First-principles data

clean Si(001)-(2×1) surface, ε_xx = ε_yy = +3.0%, reaction GeH4(g) → GeH3* + H* (dissociative adsorption) at the two atoms of one dimer (bare Si and bare Si), 2.51 nm² cell; RPBE//r2SCAN+rVV10 (remark: not checked against measurements); reactant adsorption energy (negative if bound) 0.07 eV; energy of the product relative to the separated reactants -1.85 eV
GaF₃ + BH₃ → GaHF₂ + BH₂F ligand-exchange transition state in the gas phase, singlet path, step 2 of 2; ωB97X-D3(BJ); r(Ga–F) of the scissile bond 2.17 Å; bond order (Mayer) of the Ga–F bond broken on going from reactants to products 0.23; r(B–H) of the scissile bond 1.92 Å; bond order (Mayer) of the B–H bond broken on going from reactants to products 0.21; gallium–hydrogen distance for the bond that the reaction forms 1.58 Å; bond order (Mayer) of the Ga–H bond formed on going from reactants to products 0.75
clean (010)-oriented NiSi surface (Pnma convention, b shorter than a and c), Cl atom (in Cl2P; bonded to P) of reacted PCl3 (split into Cl2P (on Ni and Si) and Cl (on Si)), coverage 0.89 per nm²; r2SCAN ΔSCF on r2SCAN+rVV10 geometries (remark: its lab check passed, but had no case like this; the thin slab distorts; the surface is metastable, as it has a lower form; other products may be lower); Cl 2p3/2 BE (vs. E_F, one-point calibration to experiment) 199.05 eV
aqueous equilibrium [Hf(H2O)8]⁴⁺ + Cl⁻ ⇌ [HfCl(H2O)7]³⁺ + H2O; r2SCAN-D4/SMD//B3LYP-D4 with no outer waters (remark: the same calculation in ωB97M-V/SMD missed its lab check; the method's mean absolute error on like measurements is 8.8 log units); log10 of the complex formation constant at 25 °C 8.8
Ge(111):H (1 H per top Ge), etch step (*Ge)3GeH + H2O(g) → (*Ge)2GeH(OH) + *GeH (H2O breaking the Ge-Ge back bond), 1.25 nm² cell; r2SCAN+rVV10 (remark: this method missed its lab check on barriers); E_act (adsorbed reactants → TS) 1.96 eV; barrier height relative to the separated reactants 1.84 eV; activation energy of the reverse reaction 0.94 eV; overall E_a (max. rise from any state to a later state) 1.96 eV
amorphous In-Ga-Zn oxide (In:Ga:Zn = 4:2:3), O atom (bonded to 2 In and 1 Ga; 3.27 Å from the defect) at interstitial H (charge -1; as a hydroxyl; nearest metals Zn at 2.4 Å, Zn at 2.6 Å, Ga at 2.7 Å, In at 2.8 Å and In at 2.8 Å); HSE06 on r2SCAN geometries (remark: such values missed their lab check; a learned potential made the glass; metals trap two of the electrons, and in HSE06 such forms are almost never as stable as charge +1); oxygen-17 quadrupolar coupling C_Q 5.29 MHz
amorphous indium gallium oxide (In:Ga = 2:1 in atomic ratio) with interstitial oxygen, at a site where it rests at charge 0 as a peroxide ion, with O bonded to Ga at 1.96 Å, Ga at 2.23 Å, and O bonded to Ga at 1.96 Å, In at 2.28 Å; HISS (remark: a learned potential made the glass; not checked against measurements, and a related check on crystals missed; a single hole may be bound too weakly; one site in one model); acceptor level (-/0) below E_c 1.04 eV; double acceptor level (2-/-) below E_c 1.49 eV; acceptor level (-/0) above E_v 2.33 eV; double acceptor level (2-/-) above E_v 1.88 eV
gaseous N(OH), name: hydroxonitrogen; ωB97M-V//ωB97X-D3(BJ); spin multiplicity of the ground state 3
process WBr(g) + e⁻ → W⁺(g) + Br(g) + 2e⁻; CCSD(T)//ωB97X-D3(BJ) (remark: not checked against measurements; includes a large, rough spin-orbit shift); E_th (thermochemical, 0 K) 11.17 eV
Hf₀.₅Zr₀.₅O₂:C (Pca2₁, C on 12.5% of cation sites), stress-free, one quasi-random Hf14Zr14C4O64 cell, single domain, axis 1 the long one and 3 along the polarization as counted from fluorite; GGA-PBEsol (remark: not checked against measurements; functionals disagree widely); d33,f of a substrate-clamped film along the c axis -2.75 pm/V
cyclo-C(CH₂CH₃)(O)CHCHCHCH adsorbed on Ir(211); rev-vdW-DF2; net adsorbate charge (Bader partitioning of the electron density) -0.48 e; ΔΦ upon adsorption (1 adsorbate per 1.09 nm²) -0.80 eV; highest-frequency harmonic mode of the adsorbate 3098 cm⁻¹
Be substituting for Ga at the 180° domain wall on (101̄0) in wurtzite GaN, the zigzag inversion boundary IDB*, charge -1, one defect per 99 Å² of wall, wall moving held flat; r2SCAN+rVV10 (remark: not checked against measurements); clean-wall barrier for an equal wall area 3.439 eV
epitaxial Os film lattice-matched in plane to the bare TiC(100) substrate, 3 monolayers; r2SCAN+rVV10; workfunction 4.93 eV; closest film–substrate contact to C, first film layer 1.98 Å; Bader partial charge per atom in the first layer -0.13 e; size of the outermost atomic layer's Hirshfeld spin moment, per atom 1.00 μ_B; d-band center of the top layer relative to the Fermi level -1.39 eV
β-Si₃N₄, phosphorus substituting for nitrogen, in its lowest form at each charge; HSE (remark: not checked against measurements); relaxation volume of the defect with charge 0 11.0 Å^3; dE_f/dε for biaxial strain in the (001) plane, tension positive, q = 0 -247 meV/%; strain derivative of the defect formation energy for uniaxial stress along [100] (tensile strain positive), charge state 0, minimum over defect orientations -190 meV/%; strain derivative of the defect formation energy for uniaxial stress along [100] (tensile strain positive), charge state 0, maximum over defect orientations 69 meV/%
aqueous-phase reaction of OH⁻ with the hydrogen-terminated Si10 cage that cleaves the Si(OH)F-Si bond at an edge site representing the (100) surface, 3 further explicit waters, etchant at 1 mol/L, associative path; ωB97M-V/SMD//B3LYP-D4 (remark: this method missed its lab check; the change with temperature is unreliable); Gibbs free energy barrier at 80 °C (largest rise from the reactants or any preceding minimum) 61.1 kJ/mol; base-10 logarithm of the per-bond Eyring rate in s⁻¹ at 80 °C and an etchant concentration of 1 mol L⁻¹ 3.8
(CH₃)₃CNH₂* dissociation to CH₃C(CH₂)(CH₃)NH₂* + H* at the (111) surface of rhodium; r2SCAN+rVV10//rev-vdW-DF2 (remark: the same calculation in rev-vdW-DF2 missed its lab check; the slab's lower magnetic state isn't used); forward barrier E_a,fwd, referenced to the adsorbed reactant 0.60 eV; E_TS − E(gas-phase reactant) -1.06 eV
reaction N2* → 2 N* on Mo/N-terminated β-Mo2N(001); r2SCAN+rVV10//rev-vdW-DF2 (remark: not checked against measurements); ΔE_rxn (species adsorbed separately) -1.11 eV
near-interfacial In-site Mg in a heterostructure of amorphous Al₂O₃ on bixbyite-phase In₂O₃(001), 3.8 Å into the bixbyite In2O3 from interface 1; HISS (remark: one site in one model; shallow levels aren't counted); most stable charge state for E_F at the bixbyite In₂O₃ VBM 1 e; most stable charge state for E_F at the bixbyite In₂O₃ CBM -1 e
InGaZnO₄ (amorphous, low density, 4.75 g/cm³), In atom (bonded to 5 O at 2.05 to 2.26 Å), defect-free, quenched sample 1; HSE06 on r2SCAN geometries (remark: such values missed their lab check, which had only other elements; a learned potential made the glass); ¹¹⁵In C_Q 410 MHz
substitutionally doped 2H-MoS₂ (P63/mmc, As on S, site fraction 6.25%, N_As = 2.3×10²¹ cm⁻³), bulk layered crystal, periodic array of neutral dopants, at the undoped r2SCAN+rVV10 lattice, no spin-orbit coupling; LAK on r2SCAN+rVV10 geometries (remark: not checked against measurements); depth of the Fermi level below the VBM (pristine host, same hole density, compensating jellium) 0.716 eV
second intermediate in the aqueous cleavage of the Si-Si bond of Si(SiH3)(OH)2-SiH3 (a cluster model of silicon) by NH3, 3 further explicit waters, etchant at 1 mol/L, associative path; at this point: with the bond broken and a new group on the center; B3LYP-D4/C-PCM; distance between the central Si and the leaving Si 4.127 Å; length of the new Si-N bond 1.846 Å; angle subtended at the central atom by the added group and the leaving group 147 degrees
polar orthorhombic (Pca21) ZrO2 with La on 12.5% of the cation sites and compensating vacancies on 3.12% of the O sites, (111) film at 0% biaxial strain, one quasi-random Zr28La4O62 cell; r2SCAN+rVV10 (remark: the polar phase is strongly distorted); mean atomic charge of La from Bader analysis 2.15 e; mean atomic charge of Zr from Bader analysis 2.68 e; mean atomic charge of O from Bader analysis -1.35 e
non-crystalline SiO₂ carrying 4.1 OH per nm² of surface, C atom (bonded to 3 H and In; C-In 2.16 Å) of intact adsorbed InMe3, coverage 0.69 per nm²; r2SCAN ΔSCF on r2SCAN+rVV10 geometries (remark: not checked against measurements; one small patch, and a learned potential made the glass; the surface is metastable, as it has a lower form); C 1s XPS chemical shift vs. gas-phase In(CH3)3 (C bonded to 3 H and In) -0.70 eV; initial-state part of the C 1s shift (relative to C bonded to 3 H and In in gaseous InMe3) -0.08 eV; final-state (screening) part of the C 1s shift (relative to C bonded to 3 H and In in gaseous InMe3) -0.62 eV
gas-phase protolysis Hf(N(CH3)2)4 + HCl → Hf(N(CH3)2)3Cl + HN(CH3)2; ωB97X-D3(BJ); length of the new hafnium–chlorine bond in the first reaction product 2.41 Å; first-product Mayer bond order for the newly created Hf–Cl bond 1.01; Hirshfeld charge of Hf in the first product 0.65 e; length of the new hydrogen–nitrogen bond in the second reaction product 1.01 Å; second-product Mayer bond order for the newly created H–N bond 0.98